Computed values

Au3Cd (space group Pm-3m) (r2SCAN structure) was studied in r²SCAN+SOC, where its ballistic-limit conductance per cross-sectional area, current crossing the (001) plane equals 0.809 ×10¹⁵ S/m², its ballistic-limit conductance per cross-sectional area, current crossing the (110) plane equals 0.851 ×10¹⁵ S/m² and its ballistic-limit conductance per cross-sectional area, current crossing the (111) plane equals 0.827 ×10¹⁵ S/m².
Within DFT-PBEsol, Na5Sn2 (space group R-3m) (r2SCAN structure) is found to have a ballistic-limit conductance per cross-sectional area, current crossing the (0001) plane of 0.168 ×10¹⁵ S/m², a ballistic-limit conductance per cross-sectional area, current crossing the (10-10) plane of 0.228 ×10¹⁵ S/m², a ballistic-limit conductance per cross-sectional area, current crossing the (11-20) plane of 0.226 ×10¹⁵ S/m² and a ballistic-limit conductance per cross-sectional area, current crossing the (10-11) plane of 0.228 ×10¹⁵ S/m².